Simulation summary

With r²SCAN+rVV10 with HSE06 band edges, we obtain for Al2O3(100) [C2/m] on top of BaMoO4(001) [I41/a] a barrier height for holes going from Al2O3 to BaMoO4 of 0.76 eV and a barrier height for electrons going from BaMoO4 to Al2O3 of 1.87 eV.